Simulation summary

| Compound | Symmetry | Theory | Result |
|---|---|---|---|
| CrV2Te2Se4 | Pc | r2SCAN+rVV10 | electronic density of states N(EF) with SO coupling 0.24 per eV per atom |
| HfZr2Cu4Si4 | Immm, orthorhombic | r²SCAN | electronic density of states N(EF) with SO coupling 0.43 per eV per atom; atomization energy per atom with SOC 5.25 eV atom⁻¹ |
| NaHgIn | P-6m2, hexagonal | r²SCAN | electronic density of states N(EF) with SO coupling 0.30 per eV per atom |
| DyCuSb2 | P4/nmm, tetragonal | r²SCAN | electronic density of states N(EF) with SO coupling 0.31 per eV per atom |
| Li2IrIn | F-43m, cubic | r²SCAN | electronic density of states N(EF) with SO coupling 0.32 per eV per atom |
| PdPtIn2 | Fm-3m | r²SCAN | electronic density of states N(EF) with SO coupling 0.31 per eV per atom |
| Sc2NiAu | P4/mmm, tetragonal | r²SCAN | electronic density of states N(EF) with SO coupling 0.65 per eV per atom |
| TiV2Ir | F-43m, cubic | r²SCAN | electronic density of states N(EF) with SO coupling 0.58 per eV per atom; atomization energy per atom with SOC 5.65 eV atom⁻¹ |
| Li4Ce3Sn4 | Immm | r²SCAN | electronic density of states N(EF) with SO coupling 0.33 per eV per atom |
| Co6Sn2B | Fm-3m, cubic | r²SCAN | electronic density of states N(EF) with SO coupling 0.62 per eV per atom |
| PuHfCl6 | C2/m, monoclinic | r2SCAN+rVV10 | electronic density of states N(EF) with SO coupling 0.20 per eV per atom |
| BiSn3Se6 | P21/m, monoclinic | r2SCAN+rVV10 | electronic density of states N(EF) with SO coupling 0.17 per eV per atom |
| Ca5In2Sb | I4/mcm, tetragonal | r²SCAN | electronic density of states N(EF) with SO coupling 0.71 per eV per atom |
| BiAlAsO6 | P-31c, trigonal | r²SCAN | electronic density of states N(EF) with SO coupling 0.22 per eV per atom |
| ZnIn12Bi3 | P4/mmm | r²SCAN | electronic density of states N(EF) with SO coupling 0.45 per eV per atom |
| Hf3TiPd2 | P4mm | r²SCAN | electronic density of states N(EF) with SO coupling 0.59 per eV per atom |
| Ce3Y2ThS6 | C2/m, monoclinic | r²SCAN | electronic density of states N(EF) with SO coupling 0.70 per eV per atom |
| PdCuAu4 | C2/m, monoclinic | r²SCAN | electronic density of states N(EF) with SO coupling 0.28 per eV per atom |
| NaAu4Ga2 | P21/c | r²SCAN | electronic density of states N(EF) with SO coupling 0.21 per eV per atom |
| YIrAl | Pbcm, orthorhombic | r²SCAN | electronic density of states N(EF) with SO coupling 0.57 per eV per atom; atomization energy per atom with SOC 5.66 eV atom⁻¹ |
| Pt4Cd3Al | P4/mmm | r²SCAN | electronic density of states N(EF) with SO coupling 0.27 per eV per atom |
| Ba2Cu2AmNbO8 | P4/mmm, tetragonal | r²SCAN | electronic density of states N(EF) with SO coupling 0.23 per eV per atom |
| La2NiSn3 | Cm | r²SCAN | electronic density of states N(EF) with SO coupling 0.43 per eV per atom |
| Fe3Pt12Al | P4/mmm, tetragonal | r²SCAN | electronic density of states N(EF) with SO coupling 0.74 per eV per atom; atomization energy per atom with SOC 5.33 eV atom⁻¹ |
| Sc3CoSn | P63/mmc, hexagonal | r²SCAN | electronic density of states N(EF) with SO coupling 0.27 per eV per atom |
| Zr3NiIr2Zn2Al | Amm2, orthorhombic | r²SCAN | electronic density of states N(EF) with SO coupling 0.71 per eV per atom; atomization energy per atom with SOC 5.25 eV atom⁻¹ |
| La6RhIr | P-31c, trigonal | r²SCAN | electronic density of states N(EF) with SO coupling 1.16 per eV per atom; atomization energy per atom with SOC 4.78 eV atom⁻¹ |
| U3HfZr2N6 | C2/m, monoclinic | r²SCAN | electronic density of states N(EF) with SO coupling 0.41 per eV per atom |
| NbMoRhIr | Pmmm, orthorhombic | r²SCAN | electronic density of states N(EF) with SO coupling 0.74 per eV per atom |
| LuOs3B2 | P6/mmm | r²SCAN | electronic density of states N(EF) with SO coupling 0.48 per eV per atom; atomization energy per atom with SOC 7.02 eV atom⁻¹ |
| Ba3Ce2ThBi6 | C2/m, monoclinic | r2SCAN+rVV10 | electronic density of states N(EF) with SO coupling 0.48 per eV per atom |
| HfTa2Fe3 | P4/mmm, tetragonal | r²SCAN | electronic density of states N(EF) with SO coupling 0.56 per eV per atom; atomization energy per atom with SOC 5.90 eV atom⁻¹ |